First-principles data

When substitutional nitrogen (N_O) near the interface in an amorphous SiO₂-on-InGaZnO₄ stack, both layers amorphous (distance to interface 1 = 5.5 Å, in a-SiO₂, Si coordination number 2) is calculated with HSE06 (remark: one site in one model; this method missed its lab check), the isotropic hyperfine coupling constant A_iso of the 14N nucleus with the most spin density, charge state +4 is 17.3 MHz.